Calculated properties

Calculations on a (010) slab of farringtonite-type MgCo<sub>2</sub>(PO<sub>4</sub>)<sub>2</sub> (terminated by CoO (out of CoO<sub>2</sub>) over PO, O (out of CoO<sub>2</sub>) and O) with r²SCAN+U yield a vertical relaxation of surface cobalt (negative towards the centre of the slab) of -0.33 angstrom and a vertical relaxation of surface oxygen (negative towards the centre of the slab) of -0.01 angstrom.
With r²SCAN+rVV10, we obtain for a (112) slab of BaTe<sub>2</sub> [I4/mcm] (terminated by Te over Ba<sub>2</sub>Te<sub>2</sub>) a vertical relaxation of surface tellurium (negative towards the centre of the slab) of 0.00 angstrom.
Calculations on a (101) slab of HfCoSi [Pnma] (terminated by Hf<sub>2</sub>Si over Co) with r²SCAN yield a vertical relaxation of surface hafnium (negative towards the centre of the slab) of -0.12 angstrom and a vertical relaxation of surface silicon (negative towards the centre of the slab) of -0.07 angstrom.
With r²SCAN, we obtain for a (01-12) slab of SrCu<sub>2</sub>GeS<sub>4</sub> [P3<sub>2</sub>21] (terminated by S over CuS) a vertical relaxation of surface sulfur (negative towards the centre of the slab) of -0.02 angstrom.
With r²SCAN, we obtain for a (103) slab of tetragonal Sr<sub>3</sub>Ru<sub>2</sub>O<sub>7</sub> (terminated by half a layer of O over Sr) a vertical relaxation of surface oxygen (negative towards the centre of the slab) of -0.21 angstrom.
With r²SCAN, we obtain for the (100) surface of NbCoAs [Pnma] (ending in Nb over Co) a vertical relaxation of surface niobium (negative towards the centre of the slab) of -0.58 angstrom.
With r²SCAN, we obtain for a (11-20) slab of GdCuO<sub>2</sub> [R-3m] (terminated by GdCuO<sub>2</sub> over GdCuO<sub>2</sub>) a vertical relaxation of surface oxygen (negative towards the centre of the slab) of -0.13 angstrom, a vertical relaxation of surface copper (negative towards the centre of the slab) of -0.19 angstrom and a vertical relaxation of surface gadolinium (negative towards the centre of the slab) of -0.18 angstrom.
With r²SCAN, we obtain for a (110) slab of ZnSe (terminated by ZnSe over ZnSe) a vertical relaxation of surface zinc (negative towards the centre of the slab) of -0.49 angstrom and a vertical relaxation of surface selenium (negative towards the centre of the slab) of 0.16 angstrom.